{"compound": "wurtzite AlN", "space_group": "P63mc", "system": "Hf on Al's site next to a vacancy of Al, charge -1, spin 1/2, about C1 symmetry, nucleus: N with 3 Al at 1.87 to 1.89 Å, with the most spin", "method": "hybrid DFT (HSE06)", "smallest-magnitude principal value of the ¹⁴N hyperfine tensor [MHz]": -8.53, "¹⁴N A-tensor eigenvalue of intermediate magnitude [MHz]": -8.66, "¹⁴N HFC tensor principal value of greatest magnitude [MHz]": 105, "core-polarization correction to the ¹⁴N Fermi-contact hyperfine coupling [MHz]": -37.4}
{"compound": "h-boron nitride", "system": "boron antisite on the nitrogen site adjacent to aluminum replacing boron (BN–AlB), at the measured lattice, charge +1, spin 1/2, about Cs symmetry, nucleus: N with 3 B at 1.45 Å, 3.15 Å from the atom with the most spin, mean of 2 alike", "method": "hybrid DFT (HSE06)", "smallest-magnitude principal value of the ¹⁴N hyperfine tensor [MHz]": 1.59, "¹⁴N A-tensor eigenvalue of intermediate magnitude [MHz]": 1.65, "¹⁴N HFC tensor principal value of greatest magnitude [MHz]": 5.14, "core-polarization correction to the ¹⁴N Fermi-contact hyperfine coupling [MHz]": -1.02}
{"compound": "wurtzite gallium mononitride", "system": "oxygen replacing nitrogen adjacent to iron replacing gallium (ON–FeGa), charge +1, spin 5/2, about Cs symmetry, nucleus: N with 1 Fe at 1.94 Å and 3 Ga at 1.95 to 1.96 Å, 1.94 Å from the atom with the most spin", "method": "hybrid DFT (HSE06)", "smallest-magnitude principal value of the ¹⁴N hyperfine tensor [MHz]": 3.94, "¹⁴N A-tensor eigenvalue of intermediate magnitude [MHz]": 3.97, "¹⁴N HFC tensor principal value of greatest magnitude [MHz]": 6.88, "core-polarization correction to the ¹⁴N Fermi-contact hyperfine coupling [MHz]": -1.72}
{"compound": "β-trisilicon tetranitride", "system": "interstitial silver (Ag_i), charge -2, spin 1/2, about Cs symmetry, nucleus: N with 3 Si at 1.67 to 1.74 Å, 3.98 Å from the atom with the most spin", "method": "hybrid DFT (HSE06)", "remark": "this charge is never the stable one", "smallest-magnitude principal value of the ¹⁴N hyperfine tensor [MHz]": 6.07, "¹⁴N A-tensor eigenvalue of intermediate magnitude [MHz]": 6.13, "¹⁴N HFC tensor principal value of greatest magnitude [MHz]": 7.71, "core-polarization correction to the ¹⁴N Fermi-contact hyperfine coupling [MHz]": -0.32}